Task: estimate the r²SCAN+rVV10 result for the (10-14) surface of ScInTe2 [R-3m].
Answer: WF 3.57 eV

Task: estimate the r²SCANh result for Ag2CuSbS4 [I-42m].
Answer: theoretical energy gap 0.74 eV

Task: estimate the r2SCAN result for the (110) surface of NiRhAs [Pnma] (no spin).
Answer: γ_surf 1.41 J/m²

Q: What does HSE06 give for strontium titanium iridium oxide (Sr4Ti3IrO12) [P4/m]?
A: The theoretical energy gap is 1.54 eV.

Task: estimate the r²SCAN+rVV10 result for hafnium tungsten oxide (HfWO4) [C2/m].
Answer: theoretical lowest direct bandgap 0.67 eV

Q: What does the study of doping limits (r²SCAN+rVV10, against HSE06's band edges) give for bismuth indium sulfide (Bi3InS6) [P21/m]?
A: The depth of the n-type pinning level below the bottom of the conduction band is 0.28 eV.

Q: What does r²SCAN+rVV10 give for the (110) facet of Ti-Ni-Zn compound Ti3NiZn2 [P4mm] (no spin)?
A: The WF is 4.58 eV.

Task: estimate the r2SCAN result for hafnium zirconium aluminum silicide (Hf3Zr2Al2Si2) [P21/c].
Answer: enthalpy of formation -0.62 eV atom⁻¹

Task: estimate the r²SCAN+rVV10 result for YZr4N4 [I4/m].
Answer: net magnetic moment μ 0.00 μB/atom

Q: What does PBEsol give for ZrNiGe2 [P4/nmm]?
A: The bulk modulus K is 135 GPa.

Q: What does the study of doping limits (r²SCAN, against HSE06's band edges) give for BaZn2O3 [Cmc21]?
A: The p-type doping limit relative to the valence band maximum is 0.43 eV, the depth of the n-type pinning level below the bottom of the conduction band is 0.25 eV and the lower of the n-type and p-type doping limits is 0.25 eV.

Q: What does r2SCAN give for the Pu-Co compound Pu3Co [Cmcm]?
A: The bulk modulus K is 46 GPa.

Task: estimate the the study of a defect in HSE06 (in r²SCAN's lattice) result for a fluorine interstitial in ordered AlAs0.5P0.5 [P-4m2].
Answer: HSE06 donor ionization energy 1.45 eV, acceptor transition level of the defect above the valence band maximum (HSE06) 0.47 eV and HSE06-calculated depth ΔE of the deepest defect level from the closer of Ec and Ev 0.47 eV

Q: What does HSE06 give for lithium titanium vanadium oxide (Li3Ti2V3O10) [P-1]?
A: The theoretical lowest direct bandgap is 2.76 eV and the signed distance to the hull of all other phases (positive above) is 49 meV/atom.

Q: What does r²SCAN+rVV10 give for NbS2 [P63/mmc]?
A: The maximum local moment m_max is 0.37 Bohr magnetons, the magnetic polarization J is 0.00 T, the magnitude of the spin polarisation P at the Fermi energy is 0.00 % and the energy of the lowest non-ferromagnetic order relative to the ferromagnetic state is -14 meV per magnetic atom.

In the lab, CuAlS2 (I-42d) shows a band gap of 3.45 eV and a density of 3.45 g/cm³.
Task: estimate the HSEsol result for chalcopyrite copper aluminum sulfide.
Answer: theoretical lowest direct bandgap 3.07 eV, ρ_calc 3.54 g/cc and signed distance to the hull of all other phases (positive above) -78 meV/atom

Q: What does r2SCAN give for the (110) facet of Pt-Ga compound Pt7Ga [Fm-3m]?
A: The γ_surf is 1.79 J/m².

Q: What does r2SCAN give for the Ba-Pd-In-Sn compound BaPdIn2Sn [I4mm]?
A: The G-modulus is 25 GPa and the Young's modulus E is 65 GPa.

Q: What does r²SCAN+U+rVV10 give for barium magnesium manganese iodide (Ba16MgMn7I48) [P-1]?
A: The enthalpy of formation is -1.69 eV atom⁻¹.

Task: estimate the r²SCAN+rVV10 result for ordered CdSn0.5Si0.5P2 [I-4].
Answer: enthalpy of formation -0.22 eV atom⁻¹

Measurements on CuS2 (Pa-3) find a density of 4.24 g/cm³ (pyrite type).
Task: estimate the r2SCAN result for copper disulfide (CuS2) [Pa-3].
Answer: ρ_calc 4.38 g/cc, signed distance to the hull of all other phases (positive above) 10 meV/atom, cohesive energy of the solid 3.45 eV atom⁻¹ and DOS at EF 0.48 per eV per atom

Task: estimate the r²SCAN+rVV10 result for trinickel boride (Ni3B) [Pnma].
Answer: bulk modulus K 259 GPa

Task: estimate the r²SCAN+rVV10 result for the Zr-Zn-Ga-Al compound Zr4ZnGa10Al [Pmm2].
Answer: equilibrium crystal shape (ECS) elongation 1.03, flatness of the equilibrium crystal habit 1.03, Wulff-shape surface energy Σγ_hkl A_hkl/ΣA_hkl 1.58 J/m², nanoparticle formation energy (size 5 nm) -0.323 eV atom⁻¹, equilibrium crystal shape (ECS) sphericity Ψ 0.95 and relative area of the {001} form in the equilibrium morphology 12.6 %

Q: What does DD-r²SCANH with spin-orbit coupling give for LaPS [Pnma]?
A: The theoretical energy gap is 0.95 eV.